r2SCAN+rVV10 gives La2ThIn (P4/mmm, No. 123) a crystal density of 8.35 g/cm³, an energy above the convex hull of competing phases of 77 meV/atom, an atomization energy per atom of 4.66 eV atom⁻¹ and a N(EF) of 1.34 per eV per atom.
r2SCAN+rVV10 predicts that CsMgVO4 (R3, No. 146) has a crystal density of 3.29 g/cm³ and an atomization energy per atom of 5.40 eV atom⁻¹.
DFT (r2SCAN) gives LiBiTi2O6 (P1, No. 1) a crystal density of 5.32 g/cm³, an energy above the convex hull of competing phases of 54 meV/atom and an atomization energy per atom of 5.67 eV atom⁻¹.
DFT-PBEsol gives ScCoNiSi2 (I-4m2) a crystal density of 5.44 g/cm³ and a N(EF) of 0.74 per eV per atom.
DFT (r2SCAN) gives MoB (I41/amd) (no spin) a crystal density of 8.61 g/cm³, an atomization energy per atom of 6.44 eV atom⁻¹ and a N(EF) of 0.31 per eV per atom. Experimentally, MoB (α, tetragonal, I41/amd) has a density of 8.77 g/cm³.
r2SCAN+rVV10 gives CsPd5GaTe2 (P4/mmm, No. 123) a crystal density of 8.25 g/cm³, an energy above the convex hull of competing phases of -1 meV/atom, an atomization energy per atom of 4.06 eV atom⁻¹ and a N(EF) of 0.36 per eV per atom.
DFT (r2SCAN) gives TlCaCl3 (Pnma, No. 62) a crystal density of 3.99 g/cm³, an energy above the convex hull of competing phases of -11 meV/atom and an atomization energy per atom of 3.75 eV atom⁻¹. When TlCaCl3 (phase not stated) is measured, the density is 3.77 g/cm³.
optB86b-vdW predicts that (NO2)BF4 (I-4, No. 82) has a crystal density of 1.92 g/cm³ and an energy above the convex hull of competing phases of 41 meV/atom.
DFT (r2SCAN) gives Ni2Be4P (P4/mmm, No. 123) a crystal density of 4.36 g/cm³, an atomization energy per atom of 4.20 eV atom⁻¹ and a N(EF) of 0.241 per eV per atom.
DFT (r2SCAN) gives YCuSi (P63/mmc) a crystal density of 5.37 g/cm³, an energy above the convex hull of competing phases of -66 meV/atom, an atomization energy per atom of 4.96 eV atom⁻¹ and a N(EF) of 0.41 per eV per atom.
DFT (r2SCAN) predicts that Li4TiGeO6 (Cm, No. 8) has a crystal density of 3.13 g/cm³, an energy above the convex hull of competing phases of 40 meV/atom and an atomization energy per atom of 5.12 eV atom⁻¹.
DFT (r2SCAN) gives Mn2PdH (I-4m2, No. 119) a crystal density of 7.54 g/cm³, an energy above the convex hull of competing phases of 84 meV/atom, an atomization energy per atom of 3.44 eV atom⁻¹ and a N(EF) of 0.34 per eV per atom.
DFT (r2SCAN) predicts that TmZn3 (Pnma, No. 62) has a crystal density of 8.73 g/cm³, an energy above the convex hull of competing phases of -10 meV/atom and a N(EF) of 0.39 per eV per atom.
r2SCAN+rVV10 predicts that Ti(SCN)2S (P1, No. 1) has a crystal density of 2.12 g/cm³, an energy above the convex hull of competing phases of 324 meV/atom and an atomization energy per atom of 5.16 eV atom⁻¹.
r2SCAN+D4 predicts that lautite (CuAsS) has a crystal density of 4.97 g/cm³ and an energy above the convex hull of competing phases of -12 meV/atom. Measurements on CuAsS (lautite, Pna21) find a density of 4.9 g/cm³ (measured).
DFT (r2SCAN) predicts that ReTcZn (P-3m1, No. 164) (no spin) has a crystal density of 13.44 g/cm³, an atomization energy per atom of 5.12 eV atom⁻¹ and a N(EF) of 0.561 per eV per atom.